Computed values

## an O vacancy with added Cl near the interface of amorphous HfO2 on amorphous In2O3, 2.0 Å into the amorphous HfO2 from interface 1
hybrid DFT (HSE06) results
remark: one site in one model; shallow levels aren't counted; includes a wider rearrangement of the stack
stable charge with the Fermi level at the VBM of amorphous In2O3: 3 e
stable charge with the Fermi level at the CBM of amorphous In2O3: 1 e